GGA-PBE gives In2GaAl3P3N3 in Cm a ρ_calc of 4.234 g/cm³, a mean nearest-neighbour distance of 2.086 Å, a cell parameter a of 6.407 Å, a unit-cell parameter b of 10.86 Å, a cell length c of 5.810 Å and a β angle of the conventional unit cell of 90.42 °.
GGA-PBE gives VNbTa2Ti4Si8 in Cmmm a ρ_calc of 6.396 g/cm³, a mean nearest-neighbour distance of 2.567 Å, a cell parameter a of 7.103 Å, a unit-cell parameter b of 8.986 Å, a cell length c of 7.500 Å and a mean separation ⟨d⟩ between vanadium and its 12 closest neighbors of 2.746 Å.
GGA-PBEsol gives Ag12In2GaSn in I4/mmm a ρ_calc of 10.26 g/cm³, a mean nearest-neighbour distance of 2.880 Å, a cell parameter a of 5.817 Å, a cell length c of 16.39 Å, a mean separation ⟨d⟩ between tin and its 12 closest neighbors of 2.908 Å and a mean separation ⟨d⟩ between gallium and its 12 closest neighbors of 2.878 Å.
GGA-PBE predicts that BaPbSn2O6 in Pmm2 has a ρ_calc of 7.826 g/cm³, a mean nearest-neighbour distance of 2.200 Å, a cell parameter a of 4.163 Å, a unit-cell parameter b of 8.304 Å, a cell length c of 4.161 Å and a mean separation ⟨d⟩ between tin and its 5 closest neighbors of 2.077 Å.
GGA-PBE gives Al4As3P in P-43m a ρ_calc of 3.306 g/cm³, a mean nearest-neighbour distance of 2.434 Å, a cell parameter a of 5.674 Å and a mean separation ⟨d⟩ between arsenic and its 4 closest neighbors of 2.472 Å.
GGA-PBE gives Si3GeN4O2 in P1 a ρ_calc of 3.198 g/cm³, a mean nearest-neighbour distance of 1.693 Å, a cell parameter a of 5.296 Å, a unit-cell parameter b of 5.318 Å, a cell length c of 5.614 Å and a mean separation ⟨d⟩ between germanium and its 4 closest neighbors of 1.818 Å.
r²SCAN gives ZrHfLaNaO6 in I-4 a ρ_calc of 6.555 g/cm³, a mean nearest-neighbour distance of 2.163 Å, a cell parameter a of 5.678 Å, a cell length c of 8.292 Å, a mean separation ⟨d⟩ between hafnium and its 6 closest neighbors of 2.066 Å and a mean separation ⟨d⟩ between zirconium and its 6 closest neighbors of 2.089 Å.
GGA-PBE gives VNb2Ta3N6 in P-6 a ρ_calc of 10.67 g/cm³, a mean nearest-neighbour distance of 2.074 Å, a cell parameter a of 5.191 Å, a cell length c of 5.758 Å, a mean separation ⟨d⟩ between niobium and its 6 closest neighbors of 2.152 Å and a mean separation ⟨d⟩ between vanadium and its 6 closest neighbors of 2.130 Å.
GGA-PBE gives Si5GeN8 in I-4 a ρ_calc of 3.838 g/cm³, a mean nearest-neighbour distance of 1.758 Å, a cell parameter a of 6.536 Å, a cell length c of 6.585 Å, a mean separation ⟨d⟩ between germanium and its 4 closest neighbors of 1.847 Å and a mean separation ⟨d⟩ between silicon and its 4 closest neighbors of 1.759 Å.
GGA-PBE predicts that Si8GeC5Sn2 in Cm has a ρ_calc of 3.941 g/cm³, a mean nearest-neighbour distance of 2.015 Å, a cell parameter a of 24.40 Å, a unit-cell parameter b of 3.460 Å, a cell length c of 6.134 Å and a β angle of the conventional unit cell of 104.5 °.
GGA-PBEsol predicts that PtRbCsI6 in F-43m has a ρ_calc of 5.522 g/cm³, a mean nearest-neighbour distance of 2.968 Å, a cell parameter a of 11.22 Å, a mean separation ⟨d⟩ between cesium and its 12 closest neighbors of 3.969 Å and a mean separation ⟨d⟩ between rubidium and its 12 closest neighbors of 3.969 Å.
GGA-PBEsol predicts that V2Ti2Si3Ge in Fmm2 has a ρ_calc of 5.271 g/cm³, a mean nearest-neighbour distance of 2.583 Å, a cell parameter a of 5.645 Å, a unit-cell parameter b of 8.098 Å, a cell length c of 9.772 Å and a mean separation ⟨d⟩ between germanium and its 12 closest neighbors of 2.716 Å.
GGA-PBE predicts that HgCd3Se4 in P-43m has a ρ_calc of 5.895 g/cm³, a mean nearest-neighbour distance of 2.690 Å, a cell parameter a of 6.219 Å, a mean separation ⟨d⟩ between mercury and its 4 closest neighbors of 2.712 Å and a mean separation ⟨d⟩ between cadmium and its 4 closest neighbors of 2.686 Å.
r²SCAN predicts that Sn6Cu3Au2Pd in R3 has a ρ_calc of 9.542 g/cm³, a mean nearest-neighbour distance of 2.638 Å, a cell parameter a of 7.284 Å, a cell length c of 15.94 Å, a mean separation ⟨d⟩ between gold and its 8 closest neighbors of 2.787 Å and a mean separation ⟨d⟩ between palladium and its 8 closest neighbors of 2.728 Å.
GGA-PBEsol predicts that PtSn3Se2S6 in R-3m has a ρ_calc of 5.322 g/cm³, a mean nearest-neighbour distance of 2.486 Å, a cell parameter a of 7.462 Å, a cell length c of 17.50 Å, a mean separation ⟨d⟩ between sulfur and its 3 closest neighbors of 2.511 Å and a mean separation ⟨d⟩ between selenium and its 3 closest neighbors of 2.706 Å.
GGA-PBE predicts that CsRbSnBrCl5 in Imm2 has a ρ_calc of 3.251 g/cm³, a mean nearest-neighbour distance of 2.780 Å, a cell parameter a of 7.535 Å, a unit-cell parameter b of 7.603 Å, a cell length c of 10.60 Å and an average Br nearest-neighbor distance of 2.635 Å.